Computed values

When OsAsSe in P21/c is calculated with r2SCAN+rVV10, the G-modulus is 115 GPa and the Young modulus is 283 GPa.